Calculated properties

WMoSe2Te2 (space group No. 6); optB88-vdW; hole effective mass (harmonic mean over directions) 1.196 mₑ
LiCuClBr (space group No. 156); r2SCAN (remark: doubtful); hole effective mass (harmonic mean over directions) 1.516 mₑ
InSbSe3 (space group No. 160); r2SCAN+D4; hole effective mass (harmonic mean over directions) 0.545 mₑ
Zr2SnPtS8 (space group No. 12), ultrathin sheet, layer number N = 1; GLLB-SC; hole effective mass (harmonic mean over directions) 0.586 mₑ
WMo2S2Se4 (space group No. 8), ultrathin sheet, 2-layer slab; PBE+D3(BJ); hole effective mass (harmonic mean over directions) 1.160 mₑ
Na2BrF (space group P4/mmm); revPBE (remark: doubtful); hole effective mass (harmonic mean over directions) 2.433 mₑ
In5GaP3As3 (space group No. 157); r2SCAN; hole effective mass (harmonic mean over directions) 0.127 mₑ; excess enthalpy over a mechanical mixture of P3m1 In2PAs and P3m1 Ga2PAs 13.49 meV/atom
Ca2TiGeN4 (space group I-4); TPSS; hole effective mass (harmonic mean over directions) 2.012 mₑ